DFT results

According to HSE06, V_Pd in PdGeS3 (C2/m) has an E(-1/-2) - E_VBM of 1.32 eV and an E_CBM - E(-1/-2) of 0.91 eV.
According to r2SCAN with HSE06 band edges, N_i in ordered In0.25Ga0.75N (P3m1) has an E(+1/0) - E_VBM of 1.42 eV and an E_CBM - E(+1/0) of 0.44 eV.
At the r2SCAN with HSE06 band edges level, V_Zn in PdZnLa2O6 (P2_1/c) shows a number of unpaired electrons per defect of charge -1 of 1 and a number of unpaired electrons per defect of charge -2 of 0.00.
At the r²SCAN level, the (001) AuKO2 surface (Pmmm) (terminated by a half-occupied layer of K, with O beneath, from the bulk band edges) shows a valence band maximum below the vacuum level of 1.87 eV.
According to r²SCAN, the (001) TaCo2LaBa2O8 surface (P4/mmm) (terminated by a half-occupied layer of La, with 2 O beneath) (remark: The ionisation energy lies outside the usual range, so it may be wrong) has an outward shift δz of outer La atoms with respect to mid-slab of -0.38 Å.
According to r²SCAN, the (11-1) Ti4CN surface (P2_1/c) (Ti-terminated, with Ti2CN beneath) has an outward shift δz of outer Ti atoms with respect to mid-slab of -0.12 Å.
At the r2SCAN with HSE06 band edges level, F vacancy in BaHfF6 (Cmme) (site 16o at 0.19 0.13 0.75) (remark: further charges may be stable) shows an E(+1/0) - E_VBM of 8.13 eV, an E_CBM - E(+1/0) of 1.40 eV, an E(0/-1) - E_VBM of 8.42 eV and an E_CBM - E(0/-1) of 1.11 eV.
At the HSE06 level, Ga on Si's site next to interstitial Na in alpha-quartz SiO2 (P3221) shows a pair binding energy (p-type limit, EF = Ev, positive = bound) of 0.22 eV, a pair binding energy (EF = Ev + Eg/2, positive = bound) of 1.24 eV and a pair binding energy (neutral defects, positive = bound) of 7.25 eV.
At the r2SCAN+rVV10 with HSE06 band edges level, BaCaMgSbP (Cmc21) shows a p-type Fermi-level pinning energy relative to the valence band maximum of -0.02 eV and an n-type Fermi-level limit below the conduction band edge of -0.55 eV.
At the r2SCAN+rVV10 with HSE06 band edges level, F_S in ordered W0.5Mo0.5S2 (Cmm2) (at (0, 0.12, 0.33) on a 4e lattice site) shows a zero-phonon line for electron capture in charge state +1 of 0.82 eV, an E_rel (e⁻ capture at q = +1) of 0.26 eV, a ⟨ħω⟩ (e⁻ capture, initial q = +1) of 18 meV, a lower bound on the HR factor for electron capture at charge +1 of 14.6, a classical NMP barrier (e⁻ capture, initial charge state +1) of 0.30 eV and an emission peak energy for radiative electron capture in charge state +1 of 0.56 eV.
At the HSE06 level, the Zn_In–Mo_In center in bixbyite In2O3 (remark: at or just beyond a band edge in HSE06) shows an E(+1/0) - E_VBM of 2.76 eV and an E_CBM - E(+1/0) of -0.16 eV.
At the r²SCAN level, the (001) CoZrSi surface (Pnma) (Zr-terminated, with Si beneath) shows an electron work function of 3.09 eV.
At the CCSD(T) embedded in RPA+ level, Fe migration by the interstitial mechanism in Si3N4 (β-phase, charge +1, unpaired electrons: 3) (remark: The program warned of embedding_open_shell_cut; this method missed its lab check) shows an activation energy for migration along [0 0 1] of 0.58 eV.
According to r²SCAN, a dilute Mn dopant in Pd2CaP2 (I4/mmm) (remark: it replaces Pd) has a dissolution enthalpy under solute-saturated conditions of 0.29 eV, a solute misfit volume of 0.3 Å³ per solute atom and an impurity moment μ_imp of 3.5 Bohr magnetons.
According to r²SCAN, the (100) inverse perovskite InTi3N surface (TiIn-terminated, with Ti2N beneath) has an electron work function of 4.15 eV.
At the r²SCAN level, the (20-1) monoclinic Gd2O3 surface (C2/m) (O-terminated, with O and 2 Gd beneath) shows an isotropic surface stress f (tensile positive) of 2.5 N/m.
At the r²SCAN level, the (100) Sc4C2As surface (Cmcm) (Sc4C2As-terminated, with Sc4C2As beneath) shows an outward shift δz of outer C atoms with respect to mid-slab of -0.37 Å and an outward shift δz of outer As atoms with respect to mid-slab of 0.16 Å.
At the r²SCAN level, the (001) Ni3Co surface (Pmmm) (Ni-terminated, with Co beneath and, on the other side, Ni-terminated, with Ni and Co beneath) shows a surface energy γ̄ (mean of top and bottom surfaces) of 2.56 J/m^2 and a mean tensile surface stress averaged over in-plane directions of 1.8 N/m.
According to r2SCAN with HSE06 band edges, Al on Ti's site in Sr6TiO8 (Fm-3m) (remark: further charges may be stable) has a number of unpaired electrons per defect of charge 0 of 1 and a number of unpaired electrons per defect of charge -1 of 0.00.
According to PBE0, the V_Zr–V_O center in ordered Hf0.5Zr0.5O2 (Pc) (compositionally ordered alloy) (remark: the host may rearrange around v_O–v_Zr(0); v_Zr can rearrange into a lower defect) has a pair binding energy (V_O^{+2} + V_Zr^{-2} ⇌ (V_O–V_Zr)^{0}, positive = bound) of 2.16 eV.
According to r2SCAN+rVV10, an excess electron self-trapped as a small polaron in wurtzite AlSb (remark: no self-trapped carrier was found) has a trapping energy of 0.00 eV.
At the r²SCAN level, the Si_Hf–F_O center in HfO2 (Pca2_1) (remark: some electrons of F_O–Si_Hf(-2) may be the host's own) shows a pair binding energy (F_O^{0} + Si_Hf^{-2} ⇌ (F_O–Si_Hf)^{-2}, positive = bound) of 1.14 eV.
According to r²SCAN, the (010) Ga2MgF6 surface (C2/c) (terminated by 2 F, with 2 F and Mg beneath, from the bulk band edges) has a valence band maximum below the vacuum level of 8.09 eV.
At the HSE06 level, the (100) Li4SeO5 surface (C2/c) (Li-terminated, with O and Li beneath, from the bulk band edges) shows an electron affinity of 1.91 eV.